DFT results

When the dissociation of adsorbed Mo(NH3)F2 into adsorbed Mo(NH2)F2 and H on Mo/N-terminated β-Mo2N(001) is calculated with harmonic transition-state theory on rev-vdW-DF2 (remark: this method missed its lab check on barriers), the log₁₀ of the forward rate constant kf (s⁻¹) at 200 °C is 3.9, the log₁₀ of the forward rate constant kf (s⁻¹) at 300 °C is 5.4, the log₁₀ of the forward rate constant kf (s⁻¹) at 400 °C is 6.4 and the log10(k_rev/s⁻¹) at 300 °C, per site at unit coverages is -0.5. When the reaction CH3C(C)C(CH)CH3* → CH3C(C)CCH3* + CH* on Ru/Si-terminated CsCl-type RuSi(110) is calculated with harmonic transition-state theory on r²SCAN+rVV10//rev-vdW-DF2 (remark: the same calculation in rev-vdW-DF2 missed its lab check on barriers), the log₁₀ of the forward rate constant kf (s⁻¹) at 200 °C is -2.0, the log₁₀ of the forward rate constant kf (s⁻¹) at 300 °C is 0.8, the log₁₀ of the forward rate constant kf (s⁻¹) at 400 °C is 2.7 and the log10(k_rev/s⁻¹) at 300 °C, per site at unit coverages is 4.5. We ran harmonic transition-state theory on RPBE//rev-vdW-DF2 on the reaction Ru(chd)(CO)3* → Ru(chd)(CO)2* + CO* on Ru(10-15) (chd: 1,3-cyclohexadiene) (remark: it probably has a faster way to split) and found that its log₁₀ of the forward rate constant kf (s⁻¹) at 200 °C is 12.6, its log₁₀ of the forward rate constant kf (s⁻¹) at 300 °C is 12.7, its log₁₀ of the forward rate constant kf (s⁻¹) at 400 °C is 12.8, its log10(k_rev/s⁻¹) at 300 °C, per site at unit coverages is -2.1 and its common logarithm of the reaction probability per molecule striking the surface from the gas at 300 °C is 0.0. We ran harmonic transition-state theory on r²SCAN+rVV10//rev-vdW-DF2 on the reaction Co(CH3C(CH2)CH3)Cl* → CoCl* + CH3C(CH2)CH3* on Al/Co-terminated CoAl(110) (remark: the same calculation in rev-vdW-DF2 missed its lab check on barriers; the energy of spin polarization is rev-vdW-DF2's; the saddle has no imaginary mode on a rigid slab; the program warned about an electronic state; may be too high, as its change with spin is borrowed; the slab's lower magnetic state isn't used) and found that its log₁₀ of the forward rate constant kf (s⁻¹) at 200 °C is 3.6, its log₁₀ of the forward rate constant kf (s⁻¹) at 300 °C is 5.1 and its log₁₀ of the forward rate constant kf (s⁻¹) at 400 °C is 6.1. We ran harmonic transition-state theory on rev-vdW-DF2 on the reaction Ta(NH)F3* → Ta(HF)NF2* on N-terminated ε-TaN(10-11) (remark: this method missed its lab check on barriers; a lower path, on which other bonds change too, may exist; the barrier may be too low, as DFT didn't follow the whole path; a much lower path may exist) and found that its log₁₀ of the forward rate constant kf (s⁻¹) at 200 °C is -10.5, its log₁₀ of the forward rate constant kf (s⁻¹) at 300 °C is -6.3, its log₁₀ of the forward rate constant kf (s⁻¹) at 400 °C is -3.3 and its base-10 logarithm of the reverse reaction rate constant in s⁻¹ at 300 °C is 6.8. We ran harmonic transition-state theory on RPBE//rev-vdW-DF2 on the reaction IrO(Cp)* → IrO* + (Cp)* on Ir(111) and found that its log₁₀ of the forward rate constant kf (s⁻¹) at 200 °C is 7.5, its log₁₀ of the forward rate constant kf (s⁻¹) at 300 °C is 8.4, its log₁₀ of the forward rate constant kf (s⁻¹) at 400 °C is 9.1 and its log10(k_rev/s⁻¹) at 300 °C, per site at unit coverages is 2.4. We ran harmonic transition-state theory on r²SCAN+rVV10//rev-vdW-DF2 on the reaction HBr* → Br* + H* on Mo(111) (remark: the same calculation in rev-vdW-DF2 missed its lab check on barriers; the saddle is mainly another motion than the bond's breaking) and found that its log₁₀ of the forward rate constant kf (s⁻¹) at 200 °C is 12.7, its log₁₀ of the forward rate constant kf (s⁻¹) at 300 °C is 12.8, its log₁₀ of the forward rate constant kf (s⁻¹) at 400 °C is 12.8, its log10(k_rev/s⁻¹) at 300 °C, per site at unit coverages is -11.3 and its common logarithm of the reaction probability per molecule striking the surface from the gas at 300 °C is 0.0. We ran harmonic transition-state theory on r²SCAN+rVV10//rev-vdW-DF2 on H loss from CHCHCHCHCH* to give CHCHCHCCH* and H* on the Si-terminated (10-11) facet of hexagonal-phase MoSi2 (remark: the same calculation in rev-vdW-DF2 missed its lab check on barriers) and found that its log₁₀ of the forward rate constant kf (s⁻¹) at 200 °C is 3.7, its log₁₀ of the forward rate constant kf (s⁻¹) at 300 °C is 5.3, its log₁₀ of the forward rate constant kf (s⁻¹) at 400 °C is 6.5 and its log10(k_rev/s⁻¹) at 300 °C, per site at unit coverages is 2.0. We ran harmonic transition-state theory on r²SCAN+rVV10//rev-vdW-DF2 on the elementary step Al(N(CH3)2)2* + NiCl2* → Al(N(CH3)2)2Cl* + NiCl* on NiAl(110) with mixed Al/Ni termination (remark: the same calculation in rev-vdW-DF2 missed its lab check on barriers; a lower minimum lies just before the saddle) and found that its log10(kf/s⁻¹) at 200 °C, per site at unit coverages is 13.0, its log10(kf/s⁻¹) at 300 °C, per site at unit coverages is 13.1 and its log10(kf/s⁻¹) at 400 °C, per site at unit coverages is 13.1. When RhCl(PF3)* → Rh(PF3)* + Cl* on Rh(211) is calculated with harmonic transition-state theory on RPBE//rev-vdW-DF2, the log₁₀ of the forward rate constant kf (s⁻¹) at 200 °C is 12.3, the log₁₀ of the forward rate constant kf (s⁻¹) at 300 °C is 12.3, the log₁₀ of the forward rate constant kf (s⁻¹) at 400 °C is 12.4 and the log10(k_rev/s⁻¹) at 300 °C, per site at unit coverages is 9.7. We ran harmonic transition-state theory on r²SCAN+rVV10//rev-vdW-DF2 on the reaction Ti(NH)Br4* → Ti(HBr)NBr3* on N/Ti-terminated TiN(100) (remark: the same calculation in rev-vdW-DF2 missed its lab check on barriers; no saddle was found on the path) and found that its log₁₀ of the forward rate constant kf (s⁻¹) at 200 °C is -1.3, its log₁₀ of the forward rate constant kf (s⁻¹) at 300 °C is 1.5 and its log₁₀ of the forward rate constant kf (s⁻¹) at 400 °C is 3.4. We ran harmonic transition-state theory on RPBE//rev-vdW-DF2 on the transfer of CH3CH(CH2)CH3 from adsorbed Al(CH3CH(CH2)CH3)Br to the Al-terminated Al3Ta(110) surface leaving adsorbed AlBr and found that its log₁₀ of the forward rate constant kf (s⁻¹) at 200 °C is 1.0, its log₁₀ of the forward rate constant kf (s⁻¹) at 300 °C is 3.0 and its log₁₀ of the forward rate constant kf (s⁻¹) at 400 °C is 4.4. When the reaction CH3F* → CH3* + F* on Ni/Si-terminated NiSi(111) is calculated with harmonic transition-state theory on r²SCAN+rVV10//rev-vdW-DF2 (remark: the same calculation in rev-vdW-DF2 missed its lab check on barriers; a structure isn't fully relaxed), the log₁₀ of the forward rate constant kf (s⁻¹) at 200 °C is 9.1, the log₁₀ of the forward rate constant kf (s⁻¹) at 300 °C is 9.6, the log₁₀ of the forward rate constant kf (s⁻¹) at 400 °C is 10.0, the log10(k_rev/s⁻¹) at 300 °C, per site at unit coverages is -19.4 and the common logarithm of the reaction probability per molecule striking the surface from the gas at 300 °C is -2.2. When C2H2* → CHC* + H* on Ni(111) is calculated with harmonic transition-state theory on rev-vdW-DF2 (remark: this method missed its lab check on barriers), the log₁₀ of the forward rate constant kf (s⁻¹) at 200 °C is 2.8, the log₁₀ of the forward rate constant kf (s⁻¹) at 300 °C is 4.8, the log₁₀ of the forward rate constant kf (s⁻¹) at 400 °C is 6.1, the log10(k_rev/s⁻¹) at 300 °C, per site at unit coverages is 6.6 and the common logarithm of the reaction probability per molecule striking the surface from the gas at 300 °C is 0.0. We ran harmonic transition-state theory on r²SCAN+rVV10//rev-vdW-DF2 on the reaction cyclo[C(CH2)CCHCHCH]* + O* → cyclo[C(CH)CCHCHCH]* + OH* on Pt(111) (remark: the same calculation in rev-vdW-DF2 missed its lab check on barriers) and found that its log10(kf/s⁻¹) at 200 °C, per site at unit coverages is -4.8, its log10(kf/s⁻¹) at 300 °C, per site at unit coverages is -1.5, its log10(kf/s⁻¹) at 400 °C, per site at unit coverages is 0.8 and its log10(k_rev/s⁻¹) at 300 °C, per site at unit coverages is 1.3. When SiH3SiH* → SiH3* + SiH* on Si-terminated NiSi2(111) is calculated with harmonic transition-state theory on optB88-vdW//rev-vdW-DF2 (remark: the same calculation in rev-vdW-DF2 missed its lab check on barriers), the log₁₀ of the forward rate constant kf (s⁻¹) at 200 °C is 9.4, the log₁₀ of the forward rate constant kf (s⁻¹) at 300 °C is 10.0, the log₁₀ of the forward rate constant kf (s⁻¹) at 400 °C is 10.4 and the log10(k_rev/s⁻¹) at 300 °C, per site at unit coverages is 7.1.